Ca6Ti5GeO18 (space group P21) / r²SCAN / E_f: -3.29 eV per atom
AlMoO4 (space group C2/m) / LDA / E_f: -2.77 eV per atom
potassium diiodoaurate(I) (space group I-42m) / r2SCAN+rVV10 / E_f: -0.84 eV per atom
Li2BeSi2 (space group I41/amd) / r²SCAN / E_f: -0.17 eV per atom
Zr2N2ICl (space group C2/m) / r2SCAN+rVV10 / E_f: -1.94 eV per atom
zirconium pyrovanadate (space group Pnnm) / r²SCAN / E_f: -2.89 eV per atom
pretulite (scandium(III) phosphate) / r2SCAN+D4 / E_f: -3.22 eV per atom
Be(BF4)F (space group I212121) / r2SCAN+rVV10 / E_f: -3.20 eV per atom
MgGaGe (space group P4/nmm) / r²SCAN / E_f: -0.02 eV per atom
NH4Na2I3 (space group I-42m) / r2SCAN+rVV10 / E_f: -0.84 eV per atom
Ca2NiAs (space group Amm2) / r²SCAN / E_f: -0.71 eV per atom
ordered K0.25Li0.75Br (space group I-42m) / r²SCAN / E_f: -1.76 eV per atom
Sr2(BH4)I3 (space group Pm) / r²SCAN / E_f: -1.11 eV per atom
YIrB2 (space group Pnma) / r²SCAN / E_f: -0.81 eV per atom
PdCu4Al2 (space group I4/mmm) / PBEsol / E_f: -0.33 eV per atom
KAgCrO4 (space group P63) / r2SCAN+rVV10 / E_f: -1.63 eV per atom